{"formula": "SrSnN2", "sg": "I-42d", "xc": "SOGGA", "hole mass (harmonic mean over directions) [m_e]": 0.558}
{"formula": "PbCdSTe", "sg": "P3m1", "xc": "vdW-DF3-opt2", "hole mass (harmonic mean over directions) [m_e]": 0.402}
{"formula": "NaAlSe2", "sg": "R-3m", "xc": "SCAN", "hole mass (harmonic mean over directions) [m_e]": 0.551}
{"formula": "BePbZn2S4", "sg": "I-42m", "xc": "DFT (LDA)", "hole mass (harmonic mean over directions) [m_e]": 0.489}
{"formula": "Be4SO7", "sg": "F-43m", "xc": "DFT-r2SCAN", "remark": "doubtful", "hole mass (harmonic mean over directions) [m_e]": 1.415}
{"formula": "TlMgAlI2Br4", "sg": "C2", "xc": "TASK", "remark": "doubtful", "hole mass (harmonic mean over directions) [m_e]": 2.120}
{"formula": "BaSrTa2N2O4", "sg": "I4mm", "xc": "HLE16", "remark": "doubtful", "hole mass (harmonic mean over directions) [m_e]": 1.565}
{"formula": "Ge3S5Se", "sg": "Cm", "xc": "DFT-r2SCAN", "hole mass (harmonic mean over directions) [m_e]": 0.491}
{"formula": "TiSeHI", "sg": "R3m", "xc": "TASK", "hole mass (harmonic mean over directions) [m_e]": 1.004}
{"formula": "Na2TlPO4", "sg": "I-42m", "xc": "DFT-PBEsol", "remark": "doubtful", "hole mass (harmonic mean over directions) [m_e]": 0.862}
{"formula": "MgSc2HfO6", "sg": "R-3", "xc": "mBJ", "hole mass (harmonic mean over directions) [m_e]": 3.392}
{"formula": "Be4Te3S", "sg": "Pm", "xc": "DFT (LDA)", "hole mass (harmonic mean over directions) [m_e]": 0.337}